HSEsol gives a neutral Ge vacancy (V_Ge) (site 2 of 4) in ordered Sn0.6Ge0.4 (space group C2) (30-atom cell) an electronic density of states near the Fermi level (within about 0.4 eV) of 0.205 states/eV per atom.
HSE06 predicts that a (11-20) slab of Ga4BP5 (space group R3m) (7.4 Å film) has an electron affinity (EA) of 4.07 eV.
r2SCAN gives PdCu2Ag6 (space group Immm) a V/N of 15.8 Å^3/atom.
PBEsol gives InGa3N2Sb2 (space group Cm) a formation energy per atom of 0.03 eV atom⁻¹.